Crystal; Case; Theory; Remark; Result
antipolar orthorhombic (Pbca) ZrO2 doped with 3.12 cat.% Ba, charge-compensated by oxygen vacancies on 1.56% of the O sites; in-plane lattice fixed to the polar phase's (001) plane at -3% biaxial strain, most stable orientation of this phase, one Zr31BaO63 special quasirandom structure; r2SCAN+rVV10; -; "mean Bader charge on Ba atoms 1.53 e; mean Bader charge on Zr atoms 2.68 e; mean Bader charge on O atoms -1.34 e"
charge-compensated Ba-doped tetragonal HfO2 (P42/nmc) with Ba on 6.25% of cation sites and vacancies on 3.12% of O sites; 0 GPa, Hf30Ba2O62 quasirandom supercell, single configuration; r2SCAN+rVV10; the tetragonal cell is distorted, and is tetragonal only on average; "mean Bader charge on Ba atoms 1.54 e; mean Bader charge on Hf atoms 2.73 e; mean Bader charge on O atoms -1.37 e"
charge-compensated Ba-doped tetragonal HfO2 (P42/nmc) with Ba on 3.12% of cation sites and vacancies on 1.56% of O sites; in-plane lattice fixed to the polar phase's (111) plane at +1% biaxial strain, most stable orientation of this phase, one Hf31BaO63 special quasirandom structure; r2SCAN+rVV10; the tetragonal cell is distorted, and is tetragonal only on average; "mean Bader charge on Ba atoms 1.54 e; mean Bader charge on Hf atoms 2.73 e; mean Bader charge on O atoms -1.37 e"
monoclinic ZrO2, space group P21/c, with Ba on 6.25% and Mo on 6.25% of cation sites; 0 GPa, Zr28Ba2Mo2O64 quasirandom supercell, single configuration; r2SCAN+rVV10; the monoclinic phase is strongly distorted; "mean Bader charge on Ba atoms 1.55 e; mean Bader charge on Zr atoms 2.68 e; mean Bader charge on Mo atoms 2.87 e; mean Bader charge on O atoms -1.31 e"